| crystal | space group | system | theory | remark | result |
|---|---|---|---|---|---|
| tantalum metal | Im-3m, cubic | strained along the (111) plane normal, no lateral cell relaxation | PBEsol | past the first instability in r2SCAN | true tensile stress at 27% strain 34.3 GPa; true tensile stress at 30% strain 35.5 GPa; true tensile stress at 33% strain 36.3 GPa; true tensile stress at 36% strain 36.9 GPa; true tensile stress at 39% strain 37.3 GPa; true tensile stress at 42% strain 37.5 GPa |
| amorphous HfO2 film surface with an areal OH density of 6.7/nm² | - | reaction [C4H10O3P]H* + HfI4 → [C4H10O3P]HfI3* + HI at a full inhibitor layer of butylphosphonic acid (bound by BuPO3H2 + OH* → PC4H10O3* + H2O; 3.3 per nm²), 1.19 nm² surface unit cell | ωB97M-V//r2SCAN+rVV10 | not checked against measurements; one patch of a glass that a learned potential made; the top may be a constrained point on the way into the layer | transition-state energy relative to the separated reactants -0.61 eV |
| a-SiOC (9 at.% C, H-free, Si42C10O64 supercell) | - | one triplet O2 molecule, guest in the most stable position of one cell, its centre 3.08 Å from the nearest atom of the empty glass, nearest guest–host pair O–O at 3.04 Å | r2SCAN on r2SCAN+rVV10 geometries | not checked against measurements; the glass is a bond-switching model; the search can miss sites where the gas takes an electron or reacts | energy of solution from the gas phase (negative if energetically favourable) -0.09 eV |
| random substitutional Au0.917Pd0.083 alloy with the fcc structure | - | - | r2SCAN | - | average net Bader charge of Au -0.01 e; average net Bader charge of Pd 0.08 e |
| polar orthorhombic (Pca21) ZrO2 with Lu on 6.25% of the cation sites and Nb on 6.25% of the cation sites | - | stress-free, one quasi-random Zr28Lu2Nb2O64 cell, uniform polarization reversal through the tetragonal structure | HSE06 on r2SCAN+rVV10 geometries | not checked against measurements | barrier height for polarization switching 32.4 meV per formula unit |
| H2O* + Cl* → HCl* + OH* step on the (100) surface of CoSi with mixed Co/Si termination | - | - | optB88-vdW//rev-vdW-DF2 | the same calculation in rev-vdW-DF2 missed its lab check; only an estimate, as no saddle converged; the top lies below the separated reactants or products | E_act vs. separately adsorbed reactants 0.49 eV |
| H2O* + O* → 2 OH* on the Ru(0001) surface | - | - | harmonic transition-state theory on r2SCAN+rVV10//rev-vdW-DF2 | the same calculation in rev-vdW-DF2 missed its lab check on barriers | log10 of the forward rate constant in s⁻¹ at 200 °C, per site at unit coverages 6.5; log10 of the forward rate constant in s⁻¹ at 300 °C, per site at unit coverages 7.4; log10 of the forward rate constant in s⁻¹ at 400 °C, per site at unit coverages 8.0; log₁₀(k_−1/s⁻¹), reverse step, per site with θ = 1 for each reacting adsorbate, T = 300 °C 9.5 |
| fragmentation pathway [SnClBr3]⁺ → SnClBr2 + [Br]⁺ (gas phase) | - | - | ωB97M-V//ωB97X-D3(BJ) | not checked against measurements | 0 K dissociation energy 4.23 eV |
| clean Mo(110) | - | GaCl3 adsorbed on a full inhibitor layer of aniline (bound by aniline → C6H6N* + ½ H2; 2.6 per nm²), 1.54 nm² surface unit cell | rev-vdW-DF2//r2SCAN+rVV10 | not checked against measurements | E_ads of the molecule (negative = bound) -1.34 eV |
| Si0.5Ge0.5(100)-(2×1), with one H on each dimer atom versus amorphous SiO2 with 4.1 OH per nm² | - | initial uptake of tricarbonyl(trimethylenemethane)ruthenium with no inhibitor, precursor pressure of 10 Pa | transition-state theory on HSE06-D3(BJ)//r2SCAN+rVV10 (no better than guessing on published processes) | r2SCAN+rVV10 missed its lab check on sticking probabilities; first steps on ideal surfaces, not a film's selectivity; one patch of a glass that a learned potential made; the limits are for a further step that takes 1 s or no time; the reference surface relaxed to a lower form; the slab has a lower form; this approach missed its lab check on selectivity; uptake on H-terminated SiGe is rough | lower limit of [log10 R_uptake(H-terminated SiGe) − log10 R_uptake(SiO2)] at 250 °C -7.8; lower limit of [log10 R_uptake(H-terminated SiGe) − log10 R_uptake(SiO2)] at 350 °C -6.3; upper bound of the log10 uptake rate on hydrogen-terminated SiGe relative to SiO2 at 250 °C -5.5; upper bound of the log10 uptake rate on hydrogen-terminated SiGe relative to SiO2 at 350 °C -2.4 |
| amorphous indium gallium zinc oxide (In:Ga:Zn = 1:3:2 in atomic ratio) with interstitial hydrogen | - | 168-atom cell, configuration 2 | HSE06 (relaxed in HSE06) | a learned potential made the glass; not checked against measurements; the RPA puts such levels lower in energy | energy below the CB edge at which the formation energies of the most stable +1 site and the most stable -1 site cross (hydride only for charge -1) -0.59 eV; +1/-1 transition level depth below the conduction band edge, from the global-minimum site of each charge state -0.43 eV |
| F on O's site in amorphous In-Zn oxide (In:Zn = 1:3) | - | at an O site originally bonded to Zn at 1.97 Å, Zn at 1.99 Å, Zn at 2.06 Å, In at 2.22 Å | r2SCAN | a learned potential made the glass; not checked against measurements; one site in one model; in a larger cell the conduction band may take its electrons | transition level ε(-/+) measured down from the CBM -2.00 eV |